crystal & system & method & result \\
\hline
[TaOF$_{3}$(OH)(H$_{2}$O)]⁻ anion in water & geometry: distorted octahedral, multiplicity: 1 & B3LYP-D4/C-PCM with no outer waters & distance from the most positive H to its bonded O atom 0.971 angstrom; zero-point vibrational energy 118.6 kJ mol⁻¹; coordination number of Ta 6 \\
aqueous C3H8NO3⁺ & singlet, protonated at alcohol O, amine N and carboxyl O; ligand, in any protonation state: L-serinate & B3LYP-D4/C-PCM with no outer waters & distance from the most positive H to its bonded O atom 0.977 angstrom; zero-point vibrational energy 332.5 kJ mol⁻¹ \\
[Zn(C$_{6}$H$_{6}$O$_{7}$)(H$_{2}$O)$_{3}$] in water & octahedral, singlet, ligand bound by 1 alcohol OH and 2 carboxyl O, protonated at carboxyl O and coordinated alcohol O; ligand, in any protonation state: citrate & B3LYP-D4/C-PCM with no outer waters & distance from the most positive H to its bonded O atom 0.971 angstrom; zero-point vibrational energy 532.0 kJ mol⁻¹; coordination number of Zn 6 \\
[TiO(H$_{2}$P$_{2}$O$_{7}$)(H$_{2}$O)$_{3}$] in water & distorted octahedral, singlet, ligand bound by 2 phosphoryl O, protonated at phosphoryl O ×2; ligand, in any protonation state: pyrophosphate & B3LYP-D4/C-PCM with no outer waters & distance from the most positive H to its bonded O atom 0.972 angstrom; zero-point vibrational energy 347.4 kJ mol⁻¹; coordination number of Ti 6 \\
aqueous [Ce(HO2)(H2O)7]³⁺ & distorted capped square antiprismatic, singlet, ligand bound by 1 O and 1 OH, protonated at coordinated O; ligand, in any protonation state: peroxide & B3LYP-D4/C-PCM with no outer waters & distance from the most positive H to its bonded O atom 0.972 angstrom; zero-point vibrational energy 484.7 kJ mol⁻¹; coordination number of Ce 9 \\
[In(NO$_{3}$)$_{2}$(H$_{2}$O)$_{4}$]+ in aqueous media & octahedral, singlet, ligand bound by 2 O; ligand, in any protonation state: nitrate & B3LYP-D4/C-PCM with no outer waters & distance from the most positive H to its bonded O atom 0.974 angstrom; zero-point vibrational energy 349.0 kJ mol⁻¹; coordination number of In 6 \\
dication [Cr(NO$_{3}$)(H$_{2}$O)$_{5}$]²⁺ in water & octahedral, quartet, ligand bound by 1 O; ligand, in any protonation state: nitrate & B3LYP-D4/C-PCM with no outer waters & distance from the most positive H to its bonded O atom 0.974 angstrom; zero-point vibrational energy 377.3 kJ mol⁻¹; coordination number of Cr 6 \\
[La(NH$_{2}$OH)(H$_{2}$O)$_{7}$]3+ (solvent: water) & dodecahedral, singlet, ligand bound by 1 O on N, protonated at amine N; ligand, in any protonation state: hydroxylamine & B3LYP-D4/C-PCM with no outer waters & distance from the most positive H to its bonded O atom 0.970 angstrom; zero-point vibrational energy 546.5 kJ mol⁻¹; coordination number of La 8 \\
[B(OH)$_{3}$] in water & trigonal planar, singlet & B3LYP-D4/C-PCM with no outer waters & distance from the most positive H to its bonded O atom 0.969 angstrom; zero-point vibrational energy 124.5 kJ mol⁻¹; harmonic vibrational wavenumber of the in-phase B–ligand stretch 874 cm⁻¹; coordination number of B 3 \\
[Ti(C$_{3}$H$_{2}$O$_{4}$)(OH)$_{3}$(H$_{2}$O)]⁻ anion in water & distorted octahedral, singlet, ligand bound by 2 carboxyl O; ligand, in any protonation state: malonate & B3LYP-D4/C-PCM with no outer waters & distance from the most positive H to its bonded O atom 0.971 angstrom; zero-point vibrational energy 306.1 kJ mol⁻¹; coordination number of Ti 6 \\
[Zn(H$_{2}$PO$_{4}$)(H$_{2}$O)$_{5}$]+ in aqueous media & octahedral, singlet, ligand bound by 1 phosphoryl O, protonated at phosphoryl O ×2; ligand, in any protonation state: phosphate & B3LYP-D4/C-PCM with no outer waters & distance from the most positive H to its bonded O atom 0.973 angstrom; zero-point vibrational energy 423.2 kJ mol⁻¹; coordination number of Zn 6 \\
[Si(OH)$_{3}$(H$_{2}$O)$_{2}$]+ in aqueous media & trigonal bipyramid, spin singlet & B3LYP-D4/C-PCM with no outer waters & distance from the most positive H to its bonded O atom 0.974 angstrom; zero-point vibrational energy 250.1 kJ mol⁻¹; coordination number of Si 5 \\
dication [Ga(C$_{6}$H$_{4}$NO$_{2}$)(H$_{2}$O)$_{4}$]²⁺ in water & octahedral, singlet, ligand bound by 1 carboxyl O and 1 ring N; ligand, in any protonation state: picolinate & B3LYP-D4/C-PCM with no outer waters & distance from the most positive H to its bonded O atom 0.973 angstrom; zero-point vibrational energy 513.9 kJ mol⁻¹; coordination number of Ga 6 \\
[Si(C$_{3}$H$_{5}$O$_{3}$)(OH)$_{3}$] in water & tetrahedral, singlet, ligand bound by 1 alcohol O, protonated at carboxyl O; ligand, in any protonation state: L-lactate & B3LYP-D4/C-PCM with no outer waters & distance from the most positive H to its bonded O atom 0.977 angstrom; zero-point vibrational energy 335.6 kJ mol⁻¹; coordination number of Si 4 \\
dication [Cu(C$_{2}$H$_{3}$N$_{3}$)(H$_{2}$O)$_{5}$]²⁺ in water & octahedral, doublet, ligand bound by 1 ring N, protonated at ring N; ligand, in any protonation state: 1,2,4-triazole & B3LYP-D4/C-PCM with no outer waters & distance from the most positive H to its bonded O atom 0.973 angstrom; zero-point vibrational energy 482.5 kJ mol⁻¹; coordination number of Cu 6 \\
[Sr(C$_{6}$H$_{4}$O$_{2}$)(H$_{2}$O)$_{6}$] in water & distorted dodecahedral, singlet, ligand bound by 2 phenolic O; ligand, in any protonation state: catecholate & B3LYP-D4/C-PCM with no outer waters & distance from the most positive H to its bonded O atom 0.970 angstrom; zero-point vibrational energy 594.0 kJ mol⁻¹; coordination number of Sr 8 \\
dication [Zr(C$_{5}$H$_{7}$O$_{2}$)(OH)(H$_{2}$O)$_{4}$]²⁺ in water & pentagonal bipyramidal, singlet, ligand bound by 2 carbonyl O; ligand, in any protonation state: acetylacetonate & B3LYP-D4/C-PCM with no outer waters & distance from the most positive H to its bonded O atom 0.972 angstrom; zero-point vibrational energy 582.1 kJ mol⁻¹; coordination number of Zr 7 \\
[Pb(HO$_{2}$)(OH)(H$_{2}$O)$_{2}$] in water & distorted seesaw, singlet, ligand bound by 1 O, protonated at O; ligand, in any protonation state: peroxide & B3LYP-D4/C-PCM with no outer waters & distance from the most positive H to its bonded O atom 0.971 angstrom; zero-point vibrational energy 199.7 kJ mol⁻¹; coordination number of Pb 4 \\
[VOCl(OH)(H$_{2}$O)$_{2}$] in water & distorted trigonal bipyramidal, doublet & B3LYP-D4/C-PCM with no outer waters & distance from the most positive H to its bonded O atom 0.973 angstrom; zero-point vibrational energy 177.6 kJ mol⁻¹; coordination number of V 5 \\
aqueous [Zn(HSO4)(H2O)5]⁺ & octahedral, singlet, ligand bound by 1 sulfuryl O, protonated at sulfuryl O; ligand, in any protonation state: sulfate & B3LYP-D4/C-PCM with no outer waters & distance from the most positive H to its bonded O atom 0.973 angstrom; zero-point vibrational energy 400.2 kJ mol⁻¹; coordination number of Zn 6 \\
[Zn(C$_{3}$H$_{2}$O$_{4}$)(OH)(H$_{2}$O)$_{3}$]⁻ anion in water & distorted trigonal bipyramidal, singlet, ligand bound by 1 carboxyl O; ligand, in any protonation state: malonate & B3LYP-D4/C-PCM with no outer waters & distance from the most positive H to its bonded O atom 0.970 angstrom; zero-point vibrational energy 366.6 kJ mol⁻¹; coordination number of Zn 5 \\
aqueous species Bi(OH)(H2O)5²⁺ & pentagonal pyramidal, singlet & B3LYP-D4/C-PCM with no outer waters & distance from the most positive H to its bonded O atom 0.972 angstrom; zero-point vibrational energy 350.7 kJ mol⁻¹; coordination number of Bi 6 \\
[Ru(C$_{2}$O$_{4}$)$_{2}$(H$_{2}$O)$_{2}$]⁻ anion in water & octahedral, doublet, ligand bound by 4 carboxyl O; ligand, in any protonation state: oxalate & B3LYP-D4/C-PCM with no outer waters & distance from the most positive H to its bonded O atom 0.973 angstrom; zero-point vibrational energy 273.7 kJ mol⁻¹; coordination number of Ru 6 \\
[Fe(C$_{6}$H$_{4}$O$_{2}$)(H$_{2}$O)$_{4}$] in water & octahedral, quintet, ligand bound by 2 phenolic O; ligand, in any protonation state: catecholate & B3LYP-D4/C-PCM with no outer waters & distance from the most positive H to its bonded O atom 0.971 angstrom; zero-point vibrational energy 476.2 kJ mol⁻¹; coordination number of Fe 6 \\
[Pt(OH)$_{5}$(H$_{2}$O)]⁻ anion in water & octahedral, S = 0 & B3LYP-D4/C-PCM with no outer waters & distance from the most positive H to its bonded O atom 0.975 angstrom; zero-point vibrational energy 240.1 kJ mol⁻¹; coordination number of Pt 6 \\
dication [Co(C$_{2}$H$_{6}$O$_{2}$)(H$_{2}$O)$_{4}$]²⁺ in water & octahedral, quartet, ligand bound by 2 alcohol OH, protonated at coordinated alcohol O ×2; ligand, in any protonation state: ethylene glycol & B3LYP-D4/C-PCM with no outer waters & distance from the most positive H to its bonded O atom 0.971 angstrom; zero-point vibrational energy 488.8 kJ mol⁻¹; coordination number of Co 6 \\
aqueous [Ru(NH2OH)(OH)(H2O)4]²⁺ & octahedral, doublet, ligand bound by 1 amine N, protonated at O on N; ligand, in any protonation state: hydroxylamine & B3LYP-D4/C-PCM with no outer waters & distance from the most positive H to its bonded O atom 0.974 angstrom; zero-point vibrational energy 421.4 kJ mol⁻¹; coordination number of Ru 6 \\
aqueous [Hf(C3H6NO2)(OH)3(H2O)] & distorted octahedral, singlet, ligand bound by 1 amine N and 1 carboxyl O; ligand, in any protonation state: β-alaninate & B3LYP-D4/C-PCM with no outer waters & distance from the most positive H to its bonded O atom 0.971 angstrom; zero-point vibrational energy 416.8 kJ mol⁻¹; coordination number of Hf 6 \\
dication [Mo(H$_{2}$PO$_{4}$)(H$_{2}$O)$_{5}$]²⁺ in water & octahedral, quartet, ligand bound by 1 phosphoryl O, protonated at phosphoryl O ×2; ligand, in any protonation state: phosphate & B3LYP-D4/C-PCM with no outer waters & distance from the most positive H to its bonded O atom 0.974 angstrom; zero-point vibrational energy 431.4 kJ mol⁻¹; coordination number of Mo 6 \\
[VO$_{2}$(C$_{6}$H$_{5}$O$_{2}$)(OH)]⁻ anion in water & tetrahedral, singlet, ligand bound by 1 phenolic O, protonated at phenolic O; ligand, in any protonation state: catecholate & B3LYP-D4/C-PCM with no outer waters & distance from the most positive H to its bonded O atom 0.974 angstrom; zero-point vibrational energy 308.7 kJ mol⁻¹; coordination number of V 4 \\
aqueous [Ru(C2H3N3)(H2O)5]³⁺ & octahedral, doublet, ligand bound by 1 ring N, protonated at ring N; ligand, in any protonation state: 1,2,4-triazole & B3LYP-D4/C-PCM with no outer waters & distance from the most positive H to its bonded O atom 0.975 angstrom; zero-point vibrational energy 504.7 kJ mol⁻¹; coordination number of Ru 6 \\
dication [HfCl(OH)(H$_{2}$O)$_{6}$]²⁺ in water & snub disphenoid, spin singlet & B3LYP-D4/C-PCM with no outer waters & distance from the most positive H to its bonded O atom 0.972 angstrom; zero-point vibrational energy 429.1 kJ mol⁻¹; coordination number of Hf 8 \\